At the DD-r²SCAN level, a Sr–vacancy defect pair (SrHf–VO) in monoclinic HfO2 (on the O site with 3 Hf neighbours at a mean 2.08 Å, net spin 1 μB at charge +1 and 0 μB at charge 0) (remark: one charge is never the lowest (negative U); the host also self-traps holes; such values missed their lab check) shows a vertical photoionization energy (hole release from charge +1) of 2.35 eV.

According to HSE06, a S–Sn defect pair (SO–SnSi) in α-quartz SiO2 (P3_221, No. 154) (net spin 1 μB at charge +1 and 0 μB at charge 0) (remark: such values missed their lab check) has a relaxation energy (charge +1, from the geometry of charge 0) of 1.03 eV, a Huang Rhys factor (charge +1, from the geometry of charge 0) of 42, an effective phonon energy (charge +1, along the +1/0 configuration coordinate) of 18 meV, a relaxation energy (charge 0, from the geometry of charge +1) of 1.20 eV, a Huang Rhys factor (charge 0, from the geometry of charge +1) of 43 and an effective phonon energy (charge 0, along the +1/0 configuration coordinate) of 22 meV.

According to RPBE//rev-vdW-DF2, O2 adsorbed on Ru(0001) precovered with 1.3 hfac per nm² (1.59 nm² cell, hfac: hexafluoroacetylacetonate) (remark: the same calculation in rev-vdW-DF2 missed its lab check on clean surfaces; an adsorbed state may be short-lived; it may split as it lands) has an adsorption energy (negative if bound) of -1.34 eV.

According to r²SCAN on r²SCAN+rVV10 geometries, the reaction Ge-Ge + HCl → Ge-Cl + H-Ge of one molecule with one Ge-Ge bond in amorphous GeSe (at one 2.6 Å bond picked for a low transition state, with the attacked Ge bonded to 3 Se and 1 Ge, and the leaving Ge to 2 Se and 1 Ge at angles of 92° and 93° to the bond) (remark: barely checked against measurements; a learned potential made the glass; probably about 0.2 eV too low, to judge by coupled cluster on molecules; the highest of 2 saddles; the attacked bond doesn't fully break) has a transition-state energy (relative to the free gas and the empty glass) of 0.99 eV and an activation barrier (from the molecule's lowest state beside the bond) of 0.67 eV.

At the r²SCAN+rVV10 level, the etch step *Ga + *NH + HF(g) + HF(g) → *Ga-F + *NH-H + HF(g) (HF splitting its H-F bond over Ga and NH, with a second HF as the proton's relay) on GaN(10-10) surface with one NH2 on every surface Ga atom and one H on every surface N atom (0.99 nm² cell) (remark: other bonds change too; the saddle covers only a later part of the step; the saddle may be that of another motion; charges from the smooth valence density) shows a Bader charge of the reacting Ga atom at the transition state of 1.63 e and a Bader charge of the reacting N atom at the transition state of -1.56 e.

According to r²SCAN on HSE06 geometries, Pd on Si's site in 4H-SiC (P63mc) (4H polytype, charge -2, spin 1, on the hexagonal site of Si, about C3v symmetry, nucleus: C with 4 Si at 1.87 to 1.90 Å, 4.77 Å from the atom with the most spin, mean of 6 alike) (remark: the ground state is unsure) has a net spin on the atom (in its Voronoi cell) of 0.028 electrons.

At the HSE06 ΔSCF on r²SCAN+rVV10 geometries level, a Co atom (in a molecule with no bond to the surface; bonded to 7 C) of intact adsorbed CoCp(CO)2 on hydroxylated α-Al2O3(0001) surface with 15.3 bridging OH groups per nm² (coverage 0.73 per nm²) (remark: its lab check passed, but had no case like this; its calibration, in a metal, may not carry over; less sure for a transition metal in a compound) shows a core-level Co 2p3/2 binding energy (from the vacuum level of the adsorbate-free surface, calibrated to one measured line) of 785.76 eV.